First-principles data

At the HSE level, vanadium incorporated on the Ir sublattice in A15 IrNb3 (1 in every 8 substituted) shows a density of states within about 0.4 eV of the Fermi level of 0.500 states/eV per atom. According to LDA+U, face-centered cubic Rh has a density of states within about 0.4 eV of the Fermi level of 1.369 states/eV per atom.